Simulation summary

Within r2SCAN, an In atom (with a share of the trapped electrons; neighbours O at 2.22, 2.23, 2.23 and 2.33 Å; nearest metal In at 3.33 Å; 3.0 Å from the defect) at interstitial H (charge -1; as a hydroxyl; nearest metals In at 2.5 Å, In at 2.6 Å, In at 2.8 Å, In at 2.9 Å and In at 3.0 Å) in amorphous In2O3 (a-In2O3) (remark: a learned potential made the glass; it may ionize in a larger cell; metals trap two of the electrons, and in HSE06 such forms are almost never as stable as charge +1; includes a lasting rearrangement of the glass) is found to have a gain ΔN_s in sphere-integrated s-state occupation, referenced to the same atom in the defect-free system of 0.16. Within r2SCAN, a Zn atom (with a share of the trapped electrons; neighbours O at 1.92, 2.04 and 2.36 Å; nearest metal Zn at 2.43 Å; 1.55 Å from the defect) at an O vacancy with one H 2.4 Å away (charge -1; as H on metal; the missing O was bonded to 1 In and 2 Zn; the metals nearest to the vacant site are Zn at 1.5 Å, Zn at 1.6 Å, In at 2.4 Å, Zn at 2.8 Å and Zn at 2.9 Å) in amorphous oxide with a metal composition of In:Ga:Zn = 5:1:6 (remark: a learned potential made the glass; it may ionize in a larger cell; metals trap two of the electrons, and in HSE06 such forms are almost never as stable as charge +1) is found to have a gain ΔN_s in sphere-integrated s-state occupation, referenced to the same atom in the defect-free system of 0.09. A Zn atom (with a share of the trapped electrons; neighbours O at 1.94, 1.97 and 2.01 Å; nearest metal In at 2.50 Å; 3.86 Å from the defect) at interstitial H (charge -1; as a hydroxyl; nearest metals Zn at 2.5 Å, Zn at 2.6 Å, Zn at 2.6 Å, Zn at 2.7 Å and In at 2.7 Å) in a-InZnO (In:Zn = 1:5) was studied in r2SCAN (remark: a learned potential made the glass; it may ionize in a larger cell; metals trap two of the electrons, and in HSE06 such forms are almost never as stable as charge +1; includes a lasting rearrangement of the glass), where its gain ΔN_s in sphere-integrated s-state occupation, referenced to the same atom in the defect-free system equals 0.11. An In atom (with a share of the trapped electrons; neighbours O at 2.10, 2.13 and 2.14 Å; nearest metal In at 2.74 Å; 3.69 Å from the defect) at interstitial H (charge -1; as a hydroxyl; nearest metals Zn at 2.5 Å, In at 2.5 Å, In at 2.7 Å, In at 2.8 Å and In at 3.0 Å) in amorphous In-Ga-Zn oxide (In:Ga:Zn = 4:1:1) was studied in r2SCAN (remark: a learned potential made the glass; metals trap two of the electrons, and in HSE06 such forms are almost never as stable as charge +1; includes a lasting rearrangement of the glass), where its gain ΔN_s in sphere-integrated s-state occupation, referenced to the same atom in the defect-free system equals 0.12. A Ga atom (with a share of the trapped electrons; neighbours O at 1.85, 1.91 and 1.92 Å; nearest metal Ga at 2.42 Å; 1.53 Å from the defect) at an O vacancy (charge 0; the missing O was bonded to 3 Ga; nearest metals Ga at 1.5 Å, Ga at 1.6 Å, Ga at 2.3 Å, In at 3.5 Å and Ga at 3.7 Å) in a-InGaO (In:Ga = 1:5) was studied in r2SCAN (remark: a learned potential made the glass), where its gain ΔN_s in sphere-integrated s-state occupation, referenced to the same atom in the defect-free system equals 0.09. An In atom (with a share of the trapped electrons; neighbours O at 2.06, 2.16 and 2.19 Å; nearest metal Ga at 2.66 Å; 1.88 Å from the defect) at an O vacancy holding one H (charge -1; as H on metal; the missing O was bonded to 1 In, 1 Ga and 1 Zn; nearest metals Ga at 1.5 Å, In at 1.9 Å, Zn at 2.4 Å, Ga at 3.4 Å and Ga at 3.6 Å) in amorphous oxide with a metal composition of In:Ga:Zn = 2:1:1 was studied in r2SCAN (remark: a learned potential made the glass; it may ionize in a larger cell; metals trap two of the electrons, and in HSE06 such forms are almost never as stable as charge +1), where its gain ΔN_s in sphere-integrated s-state occupation, referenced to the same atom in the defect-free system equals 0.13. An In atom (with a share of the trapped electrons; neighbours O at 2.11, 2.22, 2.31 and 2.45 Å; nearest metal Ga at 2.69 Å; 3.39 Å from the defect) at interstitial H (charge -1; as a hydroxyl; nearest metals Ga at 2.4 Å, Ga at 2.5 Å, Ga at 2.7 Å, Ga at 2.8 Å and In at 3.2 Å) in amorphous In-Ga oxide (In:Ga = 1:2) was studied in r2SCAN (remark: a learned potential made the glass; it may ionize in a larger cell; metals trap two of the electrons, and in HSE06 such forms are almost never as stable as charge +1), where its gain ΔN_s in sphere-integrated s-state occupation, referenced to the same atom in the defect-free system equals 0.21. A Ga atom (with a share of the trapped electrons; neighbours O at 1.79, 1.97 and 1.99 Å; nearest metal Ga at 2.44 Å; 1.23 Å from the defect) at an O vacancy (charge 0; the missing O was bonded to 2 Ga and 1 Zn; nearest metals Ga at 1.2 Å, Ga at 1.5 Å, Zn at 2.7 Å, Ga at 3.5 Å and Zn at 3.6 Å) in amorphous Ga-Zn oxide (Ga:Zn = 2:1) was studied in r2SCAN (remark: a learned potential made the glass; includes a lasting rearrangement of the glass), where its gain ΔN_s in sphere-integrated s-state occupation, referenced to the same atom in the defect-free system equals 0.10. An In atom (with a share of the trapped electrons; neighbours O at 2.18, 2.24 and 2.31 Å; nearest metal Ga at 3.09 Å; 2.82 Å from the defect) at interstitial H (charge -1; as a hydroxyl; nearest metals Ga at 2.3 Å, In at 2.4 Å, In at 2.5 Å, In at 2.7 Å and In at 2.8 Å) in a-InGaO (In:Ga = 2:1) was studied in r2SCAN (remark: a learned potential made the glass; it may ionize in a larger cell; metals trap two of the electrons, and in HSE06 such forms are almost never as stable as charge +1), where its gain ΔN_s in sphere-integrated s-state occupation, referenced to the same atom in the defect-free system equals 0.27. Within r2SCAN, an In atom (with a share of the trapped electrons; neighbours O at 2.10, 2.14, 2.26, 2.29 and 2.61 Å; nearest metal Zn at 2.87 Å; 1.84 Å from the defect) at an O vacancy with one H 2.3 Å away (charge -1; as H on metal; the missing O was bonded to 2 In and 2 Zn; the metals nearest to the vacant site are Zn at 1.6 Å, In at 1.8 Å, Zn at 1.9 Å, In at 2.3 Å and Ga at 3.4 Å) in amorphous InGaZnO4 generated with a cooling rate of 270 K/ps (remark: a learned potential made the glass; it may ionize in a larger cell; metals trap two of the electrons, and in HSE06 such forms are almost never as stable as charge +1) is found to have a gain ΔN_s in sphere-integrated s-state occupation, referenced to the same atom in the defect-free system of 0.09. Within r2SCAN, a Ga atom (with a share of the trapped electrons; neighbours O at 1.88, 1.90 and 1.94 Å; nearest metal In at 2.86 Å; 1.31 Å from the defect) at an O vacancy (charge 0; the missing O was bonded to 2 In and 2 Ga; nearest metals Ga at 1.3 Å, In at 1.9 Å, In at 2.2 Å, Ga at 2.6 Å and Ga at 3.6 Å) in amorphous In-Ga oxide (In:Ga = 1:1) (remark: a learned potential made the glass) is found to have a gain ΔN_s in sphere-integrated s-state occupation, referenced to the same atom in the defect-free system of 0.11. Within r2SCAN, a Zn atom (with a share of the trapped electrons; neighbours O at 1.96, 2.08 and 2.09 Å; nearest metal Zn at 2.39 Å; 1.78 Å from the defect) at an O vacancy holding one H (charge -1; as H on metal; the missing O was bonded to 1 Ga and 3 Zn; nearest metals Zn at 1.7 Å, Ga at 1.7 Å, Zn at 1.8 Å, Zn at 2.1 Å and Zn at 3.7 Å) in amorphous Ga-Zn oxide (Ga:Zn = 1:1) (remark: a learned potential made the glass; it may ionize in a larger cell; metals trap two of the electrons) is found to have a gain ΔN_s in sphere-integrated s-state occupation, referenced to the same atom in the defect-free system of 0.09.